First-principles data

Compound; Space group; Case; Method; Remark; Total magnetic moment per atom [μB per atom]
IrPt9Mg2; P4/mmm, no. 123; -; optB86b-vdW; doubtful; 0.09
CoAgF4; Cmmm, no. 65; -; DFT (LDA); -; 0.00
Al4Co5Ti; P4/mmm, no. 123; ε_[110] = +3%, uniaxial; OFR2; -; 0.09
FeRbI3; P6_3/mmc, no. 194; ↑↑↓↓ spin order; HSE12s; -; 0.00
MnLaSbO6; P312, no. 149; (0001)-plane biaxial strain: +2%, cell clamped out of plane; DFT (PBEsol); -; 0.33
Ni9Co2Pt; P4/mmm, no. 123; pressure: 4 GPa; hybrid DFT (HSE06); doubtful: the cell isn't fully relaxed; 0.96
CeAu2Si2; I4/mmm; -; r²SCAN+SOC; -; 0.18
Ni2Co3Mn3; Immm, no. 71; +1% (100) biaxial strain; HSE12s; -; 2.24
CoNb8; Fmmm, no. 69; pressure: 4 GPa; DFT (PBEsol); -; 0.01
OsCoBa2O6; I4/mmm, no. 139; in the unit cell of Sr2CoOsO6; DFT (PBEsol); -; 0.39
CrPbLi2O4; I-42m, no. 121; -; OFR2; -; 0.25
LaCrCl2F4; I4/mmm; +2% biaxial strain in the (001) plane, other dimensions held; r²SCAN+rVV10; -; 0.38